Task: estimate the DD-PBE0 result for N occupying the oxygen site in a-InGaZnO₄ cooled from the melt at 3 K/ps (first shell of the O site before the defect is introduced: Ga at 1.87 Å, Zn at 2.06 Å, In at 2.12 Å) (remark: a learned potential made the glass; not checked against measurements, and a related check on crystals missed; one site in one model).
Answer: O vacancy filling energy relative to ½N₂ (q = 0 empty, q = -1 filled, EF at the CBM, negative if exothermic) -0.53 eV and O vacancy filling energy relative to ½N₂ (q = +2 empty, q = -1 filled, EF at the CBM, negative if exothermic) -1.49 eV